{"formula": "AlAu₃Pd", "sg": "C2/m, no. 12", "case": "(110)-oriented surface, 11.4 Å slab", "xc": "HSE06", "mean density of states in a window of roughly ±0.2 eV centred on EF [states/eV per atom]": 0.245}
{"formula": "In₂AuPd₈", "sg": "Immm, no. 71", "case": "(010)-oriented surface, 10.6 Å slab", "xc": "HSE06", "mean density of states in a window of roughly ±0.2 eV centred on EF [states/eV per atom]": 0.346}
{"formula": "Ag₂W₅", "sg": "C2/m, no. 12", "case": "(110)-oriented surface, 8.7 Å slab", "xc": "HSE12s", "mean density of states in a window of roughly ±0.2 eV centred on EF [states/eV per atom]": 0.580}
{"formula": "ScAuIn", "sg": "P63/mmc", "case": "(10-10) surface, 16.5 Å film", "xc": "SOGGA", "mean density of states in a window of roughly ±0.2 eV centred on EF [states/eV per atom]": 0.611}
{"formula": "ScSbTe", "sg": "Pnma, no. 62", "case": "(010)-oriented surface, 8.1 Å slab", "xc": "r²SCAN", "mean density of states in a window of roughly ±0.2 eV centred on EF [states/eV per atom]": 0.152}
{"formula": "SnZr₂", "sg": "P6₃/mmc, no. 194", "case": "(112̄0)-oriented surface, 10.0 Å slab", "xc": "PBEsol", "remark": "doubtful", "mean density of states in a window of roughly ±0.2 eV centred on EF [states/eV per atom]": 0.763}
{"formula": "AgHfGe₂", "sg": "P4/nmm, no. 129", "case": "(100)-oriented surface, 5.8 Å slab", "xc": "HSE06", "mean density of states in a window of roughly ±0.2 eV centred on EF [states/eV per atom]": 0.440}
{"formula": "Zr₈N₃O₂", "sg": "C2/m, no. 12", "case": "(110)-oriented surface, 11.0 Å slab", "xc": "WC", "mean density of states in a window of roughly ±0.2 eV centred on EF [states/eV per atom]": 0.658}
{"formula": "Pd₅PtGeSi₂", "sg": "Amm2, no. 38", "case": "(010)-oriented surface, 22.3 Å slab", "xc": "PBEsol", "mean density of states in a window of roughly ±0.2 eV centred on EF [states/eV per atom]": 0.215}
{"formula": "A15 Cr", "case": "(111)-oriented surface, 5.5 Å slab", "xc": "r²SCAN", "mean density of states in a window of roughly ±0.2 eV centred on EF [states/eV per atom]": 0.978}
{"formula": "Ni₃CoSc₄", "sg": "P4/mmm, no. 123", "case": "(110)-oriented surface, 11.0 Å slab", "xc": "WC", "remark": "doubtful", "mean density of states in a window of roughly ±0.2 eV centred on EF [states/eV per atom]": 0.716}
{"formula": "MoP₂", "sg": "Cmc2₁, no. 36", "case": "(100)-oriented surface, 7.8 Å slab", "xc": "MS-PBEl", "mean density of states in a window of roughly ±0.2 eV centred on EF [states/eV per atom]": 0.718}